Computed values

Within r2SCAN+rVV10, a neutral Te vacancy in AgAlTe2 in I-42d (Te-rich) is found to have an E_form of 2.74 eV.
Within r2SCAN, a neutral Zn vacancy in Zn2SnO4 in Cmmm (Zn-rich) (remark: Another defect let the crystal relax to a form that is 15 meV per atom lower, so the crystal is unstable at 0 K, and these numbers are for the undistorted form) is found to have an E_form of 5.00 eV.
Within r2SCAN+rVV10, a neutral vacancy on the germanium sublattice in β-germanium disulfide (lattice site 4e, (x, y, z) = (0.33, 0.15, 0.72), at the Ge-rich chemical potential) is found to have an E_form of 2.28 eV.
A neutral vacancy on the tin sublattice in tetragonal CaNi4Sn2 in I4/mcm (Sn-rich) was studied in r2SCAN (remark: ends as Ni on Sn's site beside a vacancy of Ni), where its E_form equals 2.05 eV.
A neutral vacancy on the aluminum sublattice in orthorhombic Al5Co6Ga in Cmmm (4i site at (0, 0.17, 0), Al-rich conditions) was studied in r2SCAN (remark: ends as Co on Al's site beside a vacancy of Co), where its E_form equals 2.85 eV.
A neutral V vacancy in α-VIr in Cmmm (V-rich) was studied in r2SCAN, where its E_form equals 2.71 eV.
Within r2SCAN, a neutral vacancy on the oxygen sublattice in α-gallium phosphate in P3_121 (Wyckoff position 6c at (0.09, 0.68, 0.27), O-rich limit) is found to have an E_form of 4.17 eV.
Within r2SCAN+rVV10, a neutral vacancy on the copper sublattice in stannite-type CdCu2SnTe4 (Cu-rich) is found to have an E_form of 0.16 eV.